Calculated properties

When C3Ta2Ti (space group #63) is calculated with PBEsol, the volumetric mass density is 11.59 g/cm³, the mean distance to the closest neighbouring atom is 2.183 Å, the unit cell dimension a is 4.396 Å, the lattice parameter b is 13.20 Å, the unit-cell edge length c is 4.406 Å and the mean distance d_avg of the 6 nearest atoms from the Ti site is 2.194 Å. We ran PBEsol on rock-salt indium mononitride (space group #225) and found that its volumetric mass density is 8.523 g/cm³, its mean distance to the closest neighbouring atom is 2.324 Å, its unit cell dimension a is 4.648 Å and its mean distance d_avg of the 8 nearest atoms from the N site is 2.565 Å. In experiments on InN (hexagonal, P63mc), the density is 6.88 g/cm³ (298 K).